Computed values

When monoclinic Ta₇W₃ (space group C2/m, No. 12) is calculated with r2SCAN meta-GGA, the density of states N(E) averaged over approximately EF ± 0.2 eV is 0.923 states/eV per atom.
We ran HSE06+D3 on cubic SiCl₄ (space group I4̄3m, No. 217) and found that its calculated min. direct gap is 7.674 eV and its median optical excitation energy is 12.12 eV.